Simulation summary

Formula, System, Theory, Remark, Energy referenced to the wurtzite polymorph [meV per formula unit]
layered hexagonal (held flat) ZnO with S on 8.33% of the anion sites, "stress-free, Zn48O44S4 cell", DFT (PBEsol), not checked against measurements, 156.0
"Al0.75Sc0.25N:Ti,C (rock salt, Ti cation fraction 8.33%, C anion fraction 8.33%)", "stress-free, one quasi-random Al32Sc12Ti4C4N44 cell", r2SCAN meta-GGA, the same calculation in r2SCAN+rVV10 missed its lab check, 163.2
zinc blende GaN with Zn on 12.5% of the cation sites and Sn on 12.5% of the cation sites, "stress-free, one quasi-random Ga36Zn6Sn6N48 cell", DFT-LDA, not checked against measurements, -15.2
ZnO in the NaCl (B1) structure with 12.5% lanthanum on the metal sites and compensating metal vacancies on 6.25% of them, "stress-free, one quasi-random Zn39La6O48 cell", HSE06 on r²SCAN+rVV10 geometries, the same calculation in r2SCAN+rVV10 missed its lab check, 209.8
"AlN:Hf,C (rock salt, Hf cation fraction 2.08%, C anion fraction 2.08%)", "stress-free, one quasi-random Al47HfCN47 cell", DFT (PBEsol), the same calculation in r2SCAN+rVV10 missed its lab check, 210.0
zinc blende ZnS doped with 8.33% Ca on the cation sites, "stress-free, one quasi-random Zn44Ca4S48 cell", DFT-LDA, not checked against measurements, -2.7
layered hexagonal (held flat) GaN with Li on 2.08% of the cation sites and Si on 4.17% of the cation sites, "stress-free, one quasi-random Ga45Si2LiN48 cell", r²SCAN+rVV10, not checked against measurements, 471.3
"ZnO:In with compensating cation vacancies, layered hexagonal with the layers fixed flat, cation-site fractions 8.33% In and 4.17% vacant", "stress-free, one quasi-random Zn42In4O48 cell", DFT-LDA, not checked against measurements, 79.8